Tl₃AlSi₂Te₆ (P3̄1c, trigonal) (temperature: 600, bands: hse06, carriers: electrons, doping: 19) was studied in strained cells' levels (r²SCAN, without spin-orbit coupling), where its electron deformation potential equals 1.0 eV.
CsRbHfO₃ (C2/c, monoclinic) was studied in DFT-r2SCAN, where its calculated density equals 5.80 g cm⁻³, its energy relative to competing phases equals 19 meV/atom and its cohesion energy equals 5.40 eV atom⁻¹.
CsTaI₆ (C2/c, monoclinic) was studied in DFT-HSE06, where its calculated direct gap E_g^dir equals 1.65 eV and its calculated band gap with SOC equals 1.27 eV.
Within DFT-r2SCAN, Ti₅CdB₈ (P6̄m2, hexagonal) is found to have a calculated density of 5.18 g cm⁻³, an energy relative to competing phases of 17 meV/atom, a cohesion energy of 6.24 eV atom⁻¹ and an electronic density of states at the Fermi level N(E_F) of 0.17 per eV per atom.